| crystal | method | remark | vibrational specific heat (harmonic, T = 100 K) [kJ/(kg K)] | vibrational specific heat (harmonic, T = 150 K) [kJ/(kg K)] | vibrational specific heat (harmonic, T = 200 K) [kJ/(kg K)] | vibrational specific heat (harmonic, T = 250 K) [kJ/(kg K)] | vibrational specific heat (harmonic, T = 300 K) [kJ/(kg K)] | vibrational specific heat (harmonic, T = 400 K) [kJ/(kg K)] |
|---|---|---|---|---|---|---|---|---|
| glassy Te0.5Ge0.3S0.2 | r²SCAN+rVV10 | a learned potential made the glass | 0.192 | 0.225 | 0.242 | 0.251 | 0.257 | 0.263 |